| crystal | system | functional | remark | dissociation energy at 0 K [eV] |
|---|---|---|---|---|
| fragmentation pathway [SiF3(SH)]⁺ → SiF2(SH) + [F]⁺ (gas phase) | - | ωB97M-V//ωB97X-D3(BJ) | not checked against measurements | 13.66 |
| gas-phase dissociation HfCp2Me2⁺ → HfCpMe2⁺ + Cp | - | ωB97M-V//ωB97X-D3(BJ) | not checked against measurements | 2.63 |
| reaction C2F5I⁺(g) → CF2ICF2⁺(g) + F(g) | parent molecule: pentafluoroiodoethane | ωB97M-V//ωB97X-D3(BJ) | not checked against measurements | 3.60 |
| gas-phase dissociation Zr(OtBu)3⁻ → Zr(OtBu)2 + OtBu⁻ | - | ωB97M-V//ωB97X-D3(BJ) | not checked against measurements; spin-contaminated | 3.78 |
| gas-phase H-loss channel CH2Br2⁻ → CHBr2⁻ + H (parent anion made up of loosely bound fragments) | - | ωB97M-V//ωB97X-D3(BJ) | not checked against measurements | 3.30 |
| gas-phase dissociation EtCpH⁺ → EtCp + H⁺ | parent molecule: 1-ethylcyclopentadiene | ωB97M-V//ωB97X-D3(BJ) | not checked against measurements | 9.07 |
| reaction CHClBr⁺(g) → CHCl⁺(g) + Br(g) | - | ωB97M-V//ωB97X-D3(BJ) | not checked against measurements | 3.88 |
| the gas-phase dissociation TeCl(OEt)⁻ → Te(OEt) + Cl⁻ | - | ωB97M-V//ωB97X-D3(BJ) | not checked against measurements | 1.10 |
| gas-phase dissociation GaCl(OMe)⁺ → Ga(OMe)⁺ + Cl | - | ωB97M-V//ωB97X-D3(BJ) | not checked against measurements | 3.21 |
| reaction MnCl(CO)4⁺(g) → MnCl(CO)3⁺(g) + CO(g) | - | ωB97M-V//ωB97X-D3(BJ) | not checked against measurements; far from the other functionals | 0.38 |
| the gas-phase dissociation Mn(CO)5⁺ → Mn(CO)4 + CO⁺ | - | ωB97M-V//ωB97X-D3(BJ) | not checked against measurements; the double hybrid and the other functionals disagree; far from the other functionals; a ground state's spin is unsure | 8.85 |
| the gas-phase dissociation TaF5(NH3)⁻ → TaF4(NH3)⁻ (as loosely held pieces) + F | - | ωB97M-V//ωB97X-D3(BJ) | not checked against measurements | 5.54 |